| compound | system | method | remark | energy change from the bare film (per H2O taken up, negative if favorable) [eV] |
|---|---|---|---|---|
| unsupported 6-cation-layer (100) slab cleaved from ferroelectric o-ZrO$_2$ (Pca21) | polar along c, each face carrying 4 H$_2$O per 26 Å² surface cell | r2SCAN+rVV10 | this method missed its lab check; the bare film is only metastable | -1.134 |